Calculations on In2SeS2 (space group I41/amd) with DFT-r2SCAN yield a density of 5.02 g cm⁻³, a ΔE vs. competing phases of -4 meV per atom and a cohesive energy (E_coh) of 3.38 eV/atom.